First-principles data

Crystal, Symmetry, System, Theory, Remark, WF [eV], measured
YCI, C2/m, "two-dimensional (2D) nanosheet, 1 layer", PBE+D3(BJ), -, 4.4, -
AgCuAl, -, "(100) surface slab, about 8 Å thick, with Pt for the outermost Ag", DFT-r2SCAN, -, 4.5, -
B2 RuTi, -, "(110) surface, 6.5 Å film", r2SCAN+rVV10, -, 4.7, -
NiSi2, Fm-3m, "(111) surface, 15.7 Å film", DFT-PBE, -, 4.6, NiSi2 (Fm-3m): work function = 5.03 eV
LiSc, P4/nmm, "(100) surface, 8.0 Å film", BLYP, -, 2.0, -
HfZrSi2, P21/m, "(100) surface, 15.9 Å film", optB88-vdW, -, 3.8, -
NiCuZn2, P4/mmm, "(110) surface, 7.7 Å film", DFT-PBE, -, 4.5, -
orthorhombic PtSi, Pnma, "(010) surface, 7.2 Å film", RPBE, -, 4.8, PtSi (Pnma): work function = 5.4 eV (300 K)
NiAgAl2, R-3m, "(11-20) surface, 4.2 Å film", DFT-PBE, -, 4.4, -
pyrite-type PtP2, Pa-3, "(001) surface, 8.5 Å film", RPBE, -, 5.1, -
L12 CeAl3, -, "(111) surface, 9.9 Å film", DFT-PBEsol, -, 3.5, -
WO2, -, "(100) surface slab, about 10 Å thick", DFT-PBE, -, 5.9, -
RhPb2, I4/mcm, "(101) surface, 4.4 Å film", DFT-PBEsol, -, 4.2, -
LiZn3, P63/mmc, "(0001) surface, 8.7 Å film", DFT-r2SCAN, -, 4.2, -
rutile-type IrO2, -, "(110) surface, 12.6 Å film", DFT-PBEsol, -, 6.0, -
Al2SeS, -, "neutral Al vacancy (next to 1 Al and 3 Se) in a sheet, 36-atom cell", DFT (LDA), doubtful, 5.9, -
LuS, -, "(001) surface slab, about 11 Å thick, with Sc for the outermost Lu", DFT-r2SCAN, -, 2.8, -
stage-1 LiC6, -, "(10-10) surface, 3.7 Å film", DFT-PBEsol, -, 6.2, -
CoNi, P-6m2, "(11-20) surface, 4.9 Å film", DFT-PBEsol, -, 4.6, -
CeIr2P2, P4/nmm, "(100) surface, 8.2 Å film", DFT-PBEsol, -, 4.1, -
HfMoSe2Te2, -, two-dimensional (2D) nanosheet, DFT-PBEsol, doubtful, 4.6, -
LiGeSi, R3m, "(11-20) surface, 5.8 Å film", RPBE+D3, -, 3.9, -
hexagonal NbSi2, -, "(0001) surface, 6.6 Å film", DFT-PBEsol, -, 4.1, NbSi2 (P6222): work function = 4.34 eV
BaMg2N2, -, "(110) surface slab, about 11 Å thick (on the ordered crystal's own axes), with Ca for the outermost Ba", DFT-PBE, doubtful, 3.3, -
Ru, Fm-3m, "(111) surface, 4.3 Å film", DFT-PBE, -, 5.1, "Ru (hcp, P63/mmc): work function = 4.8 eV (polycrystal)"
Cu3Au-type HfRh3, -, "(111) surface, 4.5 Å film", DFT-PBE, -, 4.5, -
Nb2Cr2CN, P4mm, "(110) surface, 8.6 Å film", DFT (LDA), doubtful, 4.4, -
Ti2Te3S, -, sheet, DFT-PBEsol, -, 5.0, -
HfTiS2Se2, -, "Bi incorporated on the Hf sublattice (Bi_Hf) in a sheet, 25% Bi", DFT (LDA), -, 6.1, -
rhombohedral Bi, R-3m, "(10-11) surface, 15.1 Å film", PBE+D4, -, 4.1, Bi (R-3m): work function = 4.4 eV (average over several experimental determinations)
AuZn, P63/mmc, "(10-10) surface, 10.2 Å film", rev-vdW-DF2, -, 4.5, -
RuCuAl4, R-3m, "(11-20) surface, 8.2 Å film", DFT-PBEsol, -, 4.5, -